First-principles data

harmonic transition-state theory on RPBE//rev-vdW-DF2 run on surface reaction HCOOH(ads) → CHOH(ads) + O(ads) on Rh(211) precovered with 1.7 ethylcyclopentadienyl groups per nm², in-plane cell area 1.78 nm² (remark: any barrier to entering the layer is left out) finished: log10 of the reactive sticking probability at 300 °C, assuming no blocking by the layer = -12.1
harmonic transition-state theory on r²SCAN+rVV10//rev-vdW-DF2 run on IrCl3* → IrCl2* + Cl* on Ir(111) already carrying 7.8 × 10¹⁴ Si adatoms/cm², in-plane cell area 1.03 nm² (remark: the same calculation in rev-vdW-DF2 missed its lab check on clean surfaces' barriers; the surface itself rearranges; may be too fast, as any rise to the separated fragments isn't counted) finished: log10 of the probability of reaction per surface impingement from the gas at 300 °C = 0.0
harmonic transition-state theory on r²SCAN+rVV10//rev-vdW-DF2 run on surface reaction (CH3)3CNH2_ads → (CH3)3CNH_ads + H_ads on Mo(110) with 3.6 × 10¹⁴ cm⁻² of preadsorbed PF3, in-plane cell area 1.12 nm² (remark: the same calculation in rev-vdW-DF2 missed its lab check on clean surfaces' barriers; any barrier to entering the layer is left out; may be too fast, as any rise to the separated fragments isn't counted) finished: log10 of the reactive sticking probability at 300 °C, assuming no blocking by the layer = 0.0
harmonic transition-state theory on optB88-vdW//rev-vdW-DF2 run on reaction N2H4* → 2 NH2* on Ru(0001) precovered with 2.9 tmm per nm², 1.02 nm² cell, tmm: trimethylenemethane (remark: the same calculation in rev-vdW-DF2 missed its lab check on clean surfaces' barriers; any barrier to entering the layer is left out) finished: log10 of the reactive sticking probability at 300 °C, assuming no blocking by the layer = -2.6
harmonic transition-state theory on optB88-vdW//rev-vdW-DF2 run on the reaction RuH2(PF3)4* → RuH2(PF3)3* + PF3* on Al-terminated RuAl(100) precovered with 13.6 H per nm², 1.61 nm² cell (remark: the same calculation in rev-vdW-DF2 missed its lab check on clean surfaces' barriers; any barrier to entering the layer is left out; only an estimate, as no saddle converged; may be too fast, as any rise to the separated fragments isn't counted) finished: log10 of the reactive sticking probability at 300 °C, assuming no blocking by the layer = 0.0
harmonic transition-state theory on RPBE//rev-vdW-DF2 run on reaction Si3H8* → SiH3SiH2* + SiH3* on Si-terminated CoSi2(111) precovered with 2.7 Me-amd per nm², 1.49 nm² cell, Me-amd: N,N'-dimethylacetamidinate (remark: the layer has a lower arrangement that the search missed; the barrier may be too high, as the path starts above the reactants' lowest state; the layer rearranges into a higher form than its reference, and a lower one may exist) finished: log10 of the reactive sticking probability at 300 °C, assuming no blocking by the layer = -26.8
harmonic transition-state theory on rev-vdW-DF2 run on splitting of surface-bound SiH3N(CH3)2 into adsorbed SiH2N(CH3)2 and one hydrogen adatom on the silicon-terminated (10-12) face of NbSi2 precovered with 5.2 iodine atoms per square nanometer, in-plane cell area 1.53 nm² (remark: this method missed its lab check on clean surfaces' barriers; the surface itself rearranges; the layer rearranges into a higher form than its reference, and a lower one may exist; any barrier to entering the layer is left out; no saddle, as the path falls straight to the products; may be too fast, as any rise to the separated fragments isn't counted) finished: log10 of the reactive sticking probability at 300 °C, assuming no blocking by the layer = -1.0
harmonic transition-state theory on RPBE//rev-vdW-DF2 run on the reaction Ni(CH2CHCH2)2* → Ni(CH2CHCH2)* + CH2CHCH2* on Ni/Si-terminated NiSi(111) precovered with 5.2 I per nm², 1.16 nm² cell (remark: the saddle has no imaginary mode on a rigid slab; the surface itself rearranges; may be too fast, as any rise to the separated fragments isn't counted) finished: log10 of the reactive sticking probability at 300 °C, assuming no blocking by the layer = -23.5